DFT results

With RPBE on rescaled r2SCAN geometries, we obtain for a substrate-free layer, 4 nm thick, parallel to the (111) plane of Ir in Fm-3m (18 atomic layers, 300 K, current along [1-21]) (remark: not checked against measurements; a lower magnetic state may have been missed) a ballistic conductance per width of 87.2 G₀/nm, a ballistic conductance per cross-sectional area of 1.67 ×10¹⁵ S/m², a ratio to the bulk's ballistic conductance per area of 0.847 and a ratio to the bulk's conductivity (at the same constant relaxation time) of 0.742.